Calculations on Sr3PbS4 in No. 139 with r2SCAN meta-GGA yield a hole mass in the heaviest direction of 21.38 mₑ, a holes' distance to the next band at their edge of 1.17 eV, an electrons' least distance to the next band, among the states near their edge of 0.08 eV, a holes' least distance to the next band, among the states near their edge of 1.07 eV, a distance from the electrons' edge to the other spin's of 0.00 eV and a distance from the holes' edge to the other spin's of 0.00 eV.